{"compound": "Sr6Rh2Pd", "space_group": "P-31m", "method": "r²SCAN", "imaginary part of the interband dielectric function at 0.5 eV": 32, "imaginary part of the interband dielectric function at 0.75 eV": 26, "imaginary part of the interband dielectric function at 1 eV": 27, "imaginary part of the interband dielectric function at 1.25 eV": 21, "imaginary part of the interband dielectric function at 1.5 eV": 17, "imaginary part of the interband dielectric function at 2 eV": 9.1}
{"compound": "Sc9Ni5Ge8", "space_group": "Immm", "method": "r²SCAN", "imaginary part of the interband dielectric function at 0.5 eV": 40, "imaginary part of the interband dielectric function at 0.75 eV": 39, "imaginary part of the interband dielectric function at 1 eV": 32, "imaginary part of the interband dielectric function at 1.25 eV": 25, "imaginary part of the interband dielectric function at 1.5 eV": 22, "imaginary part of the interband dielectric function at 2 eV": 17}
{"compound": "PdMg₃La₄", "space_group": "P4/mmm", "method": "r²SCAN", "imaginary part of the interband dielectric function at 0.5 eV": 41, "imaginary part of the interband dielectric function at 0.75 eV": 53, "imaginary part of the interband dielectric function at 1 eV": 31, "imaginary part of the interband dielectric function at 1.25 eV": 28, "imaginary part of the interband dielectric function at 1.5 eV": 23, "imaginary part of the interband dielectric function at 2 eV": 16}
{"compound": "Sn₃Ir₄MgCa₂", "space_group": "P4̄m2", "method": "r²SCAN", "imaginary part of the interband dielectric function at 3 eV": 10, "imaginary part of the interband dielectric function at 5 eV": 5.6}